DFT results

* monoclinic AlH6O6P3 (C2/c): r²SCAN shifted to the HSE06 gap RI (long-wavelength limit) 1.59, high-frequency dielectric constant 2.52, index of refraction n for 589 nm light 1.60, birefringence Δn at long wavelengths 0.023, 589 nm birefringence 0.024, V-number 63
* monoclinic CuIIn2Se3 (Cm): r²SCAN+rVV10 shifted to the HSE06 gap RI (long-wavelength limit) 2.66, high-frequency dielectric constant 7.08, index of refraction n for 589 nm light 2.98, birefringence Δn at long wavelengths 0.133, 589 nm birefringence 0.194, direct-transition absorption onset at α = 1 × 10⁴ cm⁻¹ 1.37 eV